compound & symmetry & case & theory & remark & result \\
\hline
adsorbate-free Ge(100) with buckled Ge-Ge dimers in a p(2×2) arrangement & - & surface Ge atom (bonded to 3 Ge, and to N of the adsorbate; 0.3 Å below the adsorbate-free surface's top heavy atom) beside reacted Ta(NMe2)5 (split into C8H24N4Ta (on Ge) and C2H6N (on Ge)), adsorption density 0.78 nm⁻² & r2SCAN ΔSCF on r2SCAN+rVV10 geometries & its lab check passed, but had no case like this; a 3p hole stands in for the 3d one; other products may be lower & Ge 3d5/2 binding energy (referenced to the vacuum level of the adsorbate-free surface, calibrated to one measured line) 33.79 eV; Ge 3d5/2 chemical shift referenced to the substrate's own Ge 3d5/2 line -0.01 eV; initial-state component of the Ge 3d5/2 binding energy shift with respect to the substrate line -0.19 eV; relaxation contribution to the Ge 3d5/2 chemical shift with respect to the substrate peak 0.18 eV \\
isolated slab of 10 cation layers cleaved from bulk rutile TiO2 (P42/mnm) along the (001) plane & - & 2×2 supercell, 8 HF adsorbed on each surface per 84 Å² cell & r2SCAN+rVV10 & not checked against measurements; sensitive to the arrangement of H; the k-mesh can miss a band edge & IP (surface with the higher vacuum level) 7.75 eV; IE (lower-E_vac face) 7.73 eV; depth of the conduction band minimum below the higher of the two surface vacuum levels 5.33 eV; electron affinity of the surface with the lower vacuum level 5.31 eV; computed energy gap (counting any surface states) 2.4 eV \\
reactant complex of the gas-phase abstraction Nb((CH3)3CN)(N(CH3)2)3 + OH → Nb((CH3)3CN)(CH3NCH2)(N(CH3)2)2 + H2O & - & multiplicity = 2 & ωB97X-D3(BJ) & - & r_C–H (bond cleaved in the reaction) 1.10 angstrom; bond order (Mayer) of the C–H bond broken on going from reactants to products 0.95; O-H bond distance (bond that forms during the reaction) 2.26 angstrom; Mayer bond index of the O-H bond that the reaction creates 0.00 \\
amorphous In-Ga-O with In:Ga = 2:1 & - & In atom (bonded to 6 O at 2.06 to 2.47 Å), pristine structure from quench run 3 & HSE06 on r2SCAN geometries & such values missed their lab check, which had only other elements; a learned potential made the glass; the sign means little, as η is near 1 & C_Q(¹¹⁵In) 271 MHz \\
amorphous In-Zn oxide (In:Zn = 5:1) & - & In atom (bonded to 6 O at 2.09 to 2.33 Å), defect-free, quenched sample 3 & r2SCAN & such values missed their lab check, which had only other elements; a learned potential made the glass & C_Q(¹¹⁵In) -240 MHz; electric field gradient asymmetry parameter 0.51 \\
surface reaction Pt(CH3)2(CO)2* → Pt(CH2)(CH3)(CO)2* + H* over PtSi(011), Si-terminated, axes b < a < c, with a preadsorbed Si density of 15.8 per nm² & - & supercell area of 1.58 nm² & optB88-vdW//rev-vdW-DF2 & the same calculation in rev-vdW-DF2 missed its lab check on clean surfaces' barriers; the surface itself rearranges; the search may have missed a lower arrangement of the layer; a lower path, on which other bonds change too, may exist; it binds differently on the clean surface & ΔΔE_TS (covered − clean, each vs. gas phase) 0.88 eV \\
theta-Al2O3 & C2/m & Ga_Al-Mg_Al complex, charge 0, spin 1/2, on the Al site with 4 O at a mean 1.77 Å and the Al site with 6 O at a mean 1.93 Å, about C1 symmetry, nucleus: Mg with 6 O at 1.96 to 2.13 Å, part of the defect, 2.13 Å from the atom with the most spin & r2SCAN on HSE06 geometries & HSE06, which gave the structure, may spread the hole too far & e²qQ/h for ²⁵Mg 7.23 MHz; ∫(ρ↑ − ρ↓) dV over the atom's Voronoi cell -0.004 electrons \\
P-doped ZnTe (F-43m, 2.8×10²⁰ cm⁻³, 1.56% of Te sites substituted) & - & neutral dopant repeated periodically, cell clamped at the dopant-free r2SCAN+rVV10 lattice, SO coupling ignored & TASK on r2SCAN geometries & the same calculation in HSE06 missed its lab check & Burstein–Moss shift of the undoped host at the same hole concentration in the rigid-band approximation 0.199 eV; optical effective mass of the undoped host at the same hole concentration in the rigid-band approximation 0.507 m0; unscreened plasma frequency ħω_p (rigid-band model of the undoped host, same hole density) 0.869 eV \\
hexagonal La2O3 & - & Sb_La, charge +1, spin 1/2, about C3v symmetry, nucleus: Sb with 4 O at 1.99 Å, part of the defect and with the most spin & DD-PBE0 on HSE06 geometries & this charge is never the stable one; the isotropic part lacks core polarization & ¹²¹Sb Fermi contact hyperfine constant 7796 MHz; anisotropic ¹²¹Sb hyperfine constant b (A∥ = a + 2b) 193 MHz \\
bilayer WSSe with the Se–Se interface (S–W–Se/Se–W–S) and AbA BcB stacking & - & biaxial strain of -4%, stacking sequence read from the bottom up, capital letters denote anions & HSE06-D3(BJ) on r2SCAN+rVV10 geometries & not checked against measurements & electrostatic potential jump from the vacuum below to the vacuum above -20.3 mV \\
NbB2 & P6/mmm & interstitial O, under 1 bar of O2, if no compound forms & r2SCAN+rVV10 on rescaled r2SCAN geometries & not checked against measurements; the real crystal is probably full of vacancies, unlike this ideal one & log₁₀ solubility of O (O/host atomic ratio) at 100 °C -27.0; log₁₀ solubility of O (O/host atomic ratio) at 400 °C -17.1; log₁₀ solubility of O (O/host atomic ratio) at 800 °C -12.5 \\
tetragonal Ta4N5 & I4/m & Ge_N, most stable of the symmetry-inequivalent sites & r2SCAN & - & Bader charge on Ge -0.64 e; Ge site moment, m(Ge) 0 μB; V_rel 9.6 Å3; d_min(Ge-Ta) 2.39 angstrom; d_min(Ge-N) 2.59 angstrom \\
hydroxylated α-cristobalite SiO2(101) (single silanols, 4.9 OH/nm²) & - & reaction O-SiMe2Cl* + H2O → O-SiMe2(OH)* + HCl (co-reactant's ligand exchange; following O-H* + SiMe2Cl2 → O-SiMe2Cl* + HCl; the grafted Si is bonded to one O of the surface), cell area 1.63 nm² & rev-vdW-DF2//r2SCAN+rVV10 & r2SCAN+rVV10 missed its lab check on barriers; a higher saddle may lie on the way & transition-state energy above the adsorbed reactants 1.02 eV; ETS relative to the separated reactants 0.31 eV; activation barrier for the reverse reaction, starting from the adsorbed products 0.94 eV \\
second transition state in the aqueous cleavage of the Si-Si bond of SiH(SiH3)F-SiH3 (a cluster model of silicon) by water (helped by H3PO4) & - & 3 further explicit waters, etchant at 1 mol/L, associative path; at this point: Si-Si breaks & B3LYP-D4/C-PCM & - & length of the Si–Si bond to the leaving group 3.385 angstrom; absolute value of the imaginary frequency 100 cm⁻¹ \\
SiHCl2 adsorbed on Ru/Si-terminated CsCl-type RuSi(110) precovered with 2.1 tmm per nm² & - & 0.97 nm² cell, tmm: trimethylenemethane & rev-vdW-DF2 & this method missed its lab check on clean surfaces & energy of formation from HCl(g), SiH4(g) and H2(g) -3.13 eV; change in adsorption energy relative to the clean surface (positive = weaker binding) -0.03 eV \\
a-In–Ga–Zn–O with cation ratio In:Ga:Zn = 4:2:3 & - & O atom (bonded to 2 In, 1 Ga and 1 Zn; 3.98 Å from the defect) at an O vacancy (charge 0; the missing O was bonded to 2 In and 1 Zn; nearest metals In at 1.8 Å, Zn at 2.0 Å, In at 2.1 Å, In at 3.5 Å and Ga at 3.5 Å) & HSE06 on r2SCAN geometries & such values missed their lab check; a learned potential made the glass; the sign means little, as η is near 1 & electric quadrupole coupling constant C_Q of the O-17 nucleus -1.96 MHz \\